formula; space group; system; method; remark; result
Ni5SiAs; P4/mmm; on the lattice of Ni5GaAs; AM05; -; D(E) averaged from about 0.2 eV below to about 0.2 eV above E_F 0.613 states/eV per atom
cubic double perovskite Sr2AlNbO6; -; -; OFR2; -; enthalpy of formation -3.13 eV/atom
monoclinic Bi1 Ga1 O6 Sr2; C2/m, monoclinic; -; DD-PBE0+SOC; -; calculated minimum direct band gap 2.139 eV
rhombohedral Ag3 Al1; R-3m, rhombohedral; -; GGA-PBEsol; doubtful; "D(E) averaged from about 0.2 eV below to about 0.2 eV above E_F 0.252 states/eV per atom; mean magnitude of the group velocity on the Fermi surface 9.982 10⁵ m/s"
orthorhombic C4 Ca1 Mg1; Cmmm, orthorhombic; -; HSE12; -; calculated minimum direct band gap 4.106 eV
InAl2BN4; P-42m; +1.2% uniaxial strain along [001]; r²SCAN; -; volume 10.3 Å³/atom
SnZnS2; C2; -; r²SCAN; -; calculated energy band gap 0.96 eV
orthorhombic Co2 Fe3; Fmmm, orthorhombic; -; r²SCAN; -; volume 11.4 Å³/atom